Calculated properties

The (10-11) surface of ZrTi6Sb6 in P6/mmm (12.9 Å film) was studied in PET-MAD-S 1.6 (machine-learned potential), where its surface energy σ equals 1.13 J m⁻².
The (100) face of BaNiO2 (barium nickel oxide) in Cmcm (14.1 Å thick) was studied in PBEsol+U (remark: doubtful: it includes the strain energy of another functional's geometry), where its surface energy σ equals 1.43 J m⁻².
Within SCAN+rVV10, the (11-20) face of Ag-In compound AgIn3 in P-6m2 (4.8 Å thick) (remark: doubtful: it includes the strain energy of another functional's geometry) is found to have a surface energy σ of 0.56 J m⁻².
Within DFT (PBEsol), the (110) face of HfTaC2 (hafnium tantalum carbide) in P4/nmm (9.0 Å thick) is found to have a surface energy σ of 1.75 J m⁻².
Within DFT (PBEsol), the (10-10) surface of MgLaCu2 in P63/mmc (11.9 Å film) is found to have a surface energy σ of 1.34 J m⁻².
Within DFT-LDA, the (001) face of Mo-Pt compound MoPt2 in Immm (16.5 Å thick) is found to have a surface energy σ of 3.11 J m⁻².
The (101) surface of MnFeAl4 in P4/mmm (5.6 Å film) was studied in HSE06 hybrid DFT (remark: doubtful: it includes the strain energy of another functional's geometry), where its surface energy σ equals 1.22 J m⁻².
The (010) surface of AuAsTe in Cm (6.0 Å film) was studied in DFT-LDA (remark: doubtful: it includes the strain energy of another functional's geometry), where its surface energy σ equals 0.57 J m⁻².
The (11-20) surface of BeZnTe2 in P3m1 (10.3 Å film) was studied in DFT (PBEsol), where its surface energy σ equals 0.32 J m⁻².
The (100) face of Pt-Pd-Zn compound Pt2Pd3Zn2 in C2/m (4.4 Å thick) was studied in MACE-MPA-0 (machine-learned potential), where its surface energy σ equals 1.52 J m⁻².
The (110) face of Ba2EuReO6 (barium europium rhenium oxide) in Fm-3m (8.9 Å thick) was studied in DFT (PBEsol) (remark: not the ground state), where its surface energy σ equals 1.00 J m⁻².
Within DFT (PBEsol), the (101) face of Rh-Pt compound RhPt in P4/nmm (10.2 Å thick) is found to have a surface energy σ of 2.45 J m⁻².
Within DFT-LDA, the (100) face of ordered Hg0.2Zn0.8S0.2Te0.8 in Imm2 (8.5 Å thick) (remark: doubtful: it includes the strain energy of another functional's geometry) is found to have a surface energy σ of 0.46 J m⁻².
The (100) face of K2NiF4-type Sr2VO4 (7.6 Å thick) was studied in MACE-MPA-0 (machine-learned potential), where its surface energy σ equals 0.83 J m⁻².
Within rMS-RPBEl, the (110) face of Fr2Te3 (francium telluride) in Cmc21 (6.9 Å thick) (remark: doubtful: it includes the strain energy of another functional's geometry) is found to have a surface energy σ of 0.05 J m⁻².
The (100) surface of CdHg2STe2 in Imm2 (4.5 Å film) was studied in SCAN+rVV10 (remark: doubtful: it includes the strain energy of another functional's geometry), where its surface energy σ equals 0.26 J m⁻².
Within DFT (PBEsol), the (110) surface of NbRh in P21/m (9.5 Å film) is found to have a surface energy σ of 2.51 J m⁻².
Within CHGNet 0.3.0 (machine-learned potential), the (010) surface of AgCu6 in Immm (3.5 Å film) is found to have a surface energy σ of 1.07 J m⁻².
The (110) surface of WRh4Pt4 in I4/mmm (11.5 Å film) was studied in DFT (PBEsol), where its surface energy σ equals 2.45 J m⁻².
The (10-10) face of ordered YPt2In0.5Ga0.5 in P-3m1 (3.8 Å thick) was studied in DFT (PBEsol), where its surface energy σ equals 1.88 J m⁻².
Within optPBE-vdW, the (0001) face of neptunium triiodide (NpI3) in P63/m (9.1 Å thick) (remark: not the ground state; doubtful: it includes the strain energy of another functional's geometry) is found to have a surface energy σ of 0.19 J m⁻².
Within r2SCAN meta-GGA, the (100) face of Y-Sn compound Y3Sn7 in Cmmm (6.5 Å thick) (remark: doubtful: the cells may differ in a second way, such as a distortion that only some of them made, so their differences needn't come from the stated change) is found to have a surface energy σ of 0.89 J m⁻².
The (110) face of Rh-Pt compound Rh5Pt in P4/mmm (7.6 Å thick) was studied in r2SCAN meta-GGA, where its surface energy σ equals 2.57 J m⁻².
Within HSE06 hybrid DFT, the (001) face of MoGe2O6 in C2/c (10.6 Å thick) (remark: doubtful: it includes the strain energy of another functional's geometry) is found to have a surface energy σ of 0.72 J m⁻².